{"compound": "Ti2InN (titanium indium nitride)", "space_group": "#160", "system": "point defect C_N, 1 of 7 replaced", "method": "SevenNet-0 (machine-learned potential)", "energy of substitution [eV]": 1.46}
{"compound": "TiSnS2Se2", "space_group": "#156", "system": "point defect P_Se (site 3 of 4), 1 of 16 replaced", "method": "r²SCAN+D3(BJ)", "energy of substitution [eV]": 1.67}
{"compound": "BaPd3Ge (barium palladium germanide)", "space_group": "#74", "system": "point defect Au_Pd (site 2 of 2), 1 of 18 replaced", "method": "MACE-MPA-0 (machine-learned potential)", "energy of substitution [eV]": 0.15}
{"compound": "Cs2RbAlCl6", "space_group": "Fm-3m, no. 225", "system": "K incorporated on the Rb sublattice, 1 out of 4", "method": "hybrid DFT (HSE06)", "energy of substitution [eV]": -0.10}